- FePtPdNi in I-4m2, neutral Ni-on-Pd antisite, 32-atom cell: DFT-r2SCAN density of states within about 0.4 eV of the Fermi level 0.735 states/eV per atom, spin polarisation near the Fermi level -62.29 %, net spin moment of the cell 39.37 μB, largest spin moment on one atom 3.425 μB
- Bi$_{2}$Sb$_{2}$Te$_{3}$ in R$\bar{3}$m: DFT-HSE06 computed gap between filled and empty levels 0.000 eV
- MgIrCuAl in F$\bar{4}$3m, Ni-on-Ir substitution, 1 of 8 replaced: DFT-r2SCAN lattice constant a 6.044 Å, mean distance from the doped site to its 8 nearest neighbours 2.585 Å, change in volume per atom -0.634 %
- ZrNiSi in Pnma, neutral P interstitial, 24-atom cell: DFT-PBEsol density of states within about 0.4 eV of the Fermi level 0.490 states/eV per atom
- CrB$_{2}$ in P6$_{3}$/mmc, neutral B-site vacancy (site 1 of 3), 48-atom supercell: DFT-r2SCAN density of states within about 0.4 eV of the Fermi level 0.392 states/eV per atom
- chalcopyrite CuGaSe2 in I-42d, (110) surface, 7.9 Å film: HSEsol ionization potential 5.94 eV
- Pb$_{3}$O$_{4}$ in Pbam, Ca-on-Pb substitution (site 2 of 2), 1 of 12 replaced: DFT-r2SCAN substitution energy -3.59 eV
- Cd3Zn2S2Se3 in R3m: DFT-r2SCAN formation energy -0.80 eV/atom
- CrAs$_{2}$ in Cmc2$_{1}$, (100) facet, thickness t = 9.1 Å: DFT-PBEsol (remark: doubtful) surface energy 1.59 J/m2
- Mg$_{3}$Y$_{3}$AgZn$_{2}$ in P$\bar{6}$2m: SevenNet-l3i5 (machine-learned potential) (remark: doubtful: it relaxed to a cell whose proportions differ from the given one's by over 8%) formation energy -0.31 eV/atom
- CaAu$_{3}$Sn$_{3}$ in P2$_{1}$/m, (110) facet, thickness t = 8.0 Å: PET-OMAD-S (machine-learned potential) surface energy 0.57 J/m2
- Fe$_{2}$PtPd in P4/mmm: DFT-PBEsol (remark: without LO-TO splitting) highest zone-center phonon 266 cm-1
- Ti$_{2}$WCu in P4/mmm, neutral W-site vacancy, 32-atom supercell: DFT-r2SCAN (remark: doubtful: a label or description may not fit the structure that was computed) mean outward shift of the defect site's first shell of neighbours -0.035 Å
- Ca4Pt3Ag in R-3m: MACE-MPA-0 (machine-learned potential) bulk modulus 62 GPa
- NaAg3ZrSe4 in P-43m: DFT-r2SCAN lattice constant a 6.310 Å
- ordered SrIn$_{0.5}$Ga$_{1.5}$O$_{4}$ in R$\bar{3}$m: DFT-PBEsol mean electronic relative permittivity 4.209, long-wavelength refractive index (mean over directions) 2.052
- Zr2MoRh in Fm-3m, (110) surface, 6.9 Å film: DFT-PBEsol surface energy 2.31 J/m2
- InFeTa$_{2}$O$_{8}$ in Cm: WC (remark: doubtful: it includes the strain energy of another functional's geometry) energy of mixing from InTaO4 and FeTaO4 in the C2/m structure 12.17 meV/atom
- Pb$_{7}$S$_{4}$Se$_{3}$ in Cm, Sb-on-Pb substitution (site 7 of 7), 1 of 21 replaced: r2SCAN+rVV10 (remark: doubtful: it includes the strain energy of another functional's geometry) substitution energy 1.74 eV
- HfPt$_{4}$In in P2$_{1}$/m, neutral Ar interstitial defect, 24-atom supercell: HSE12 density of states within about 0.4 eV of the Fermi level 0.202 states/eV per atom
- Cu$_{2}$HgGeTe$_{2}$S$_{2}$ in Fmm2: DFT-HSE06 (remark: doubtful: it includes the strain energy of another functional's geometry) energy of mixing from Cu2HgGeS4 and Cu2HgGeTe4 in the I-42m structure 47.14 meV/atom
- ordered Si$_{3.5}$Ge$_{2.5}$C in C2, neutral C antisite on the Ge site (site 3 of 3), 56-atom cell, chemical potentials of the pure elements: r2SCAN+SOC (remark: doubtful: it includes the strain energy of another functional's geometry) formation energy 1.63 eV
- HfTiNbN3 in P3m1: MACE-MPA-0 (machine-learned potential) (remark: without LO-TO splitting) highest zone-center phonon 527 cm-1
- A15 Cr$_{3}$Pt, Re-on-Pt substitution, 12.5% Re doping: DFT-r2SCAN density of states within about 0.4 eV of the Fermi level 1.246 states/eV per atom